{"compound": "NaAsS2", "space_group": "P21/c, #14", "method": "r²SCAN", "wavenumber of the most intense infrared band [cm⁻¹]": 263, "integrated IR intensity (strongest peak) [km/mol]": 314, "total integrated IR intensity [km/mol]": 983, "ωLO,max [cm⁻¹]": 430}
{"compound": "Y2MgGe2", "space_group": "P4/mbm", "method": "r²SCAN", "median phonon energy weighted by contribution to the resistivity at 77 K [meV]": 17}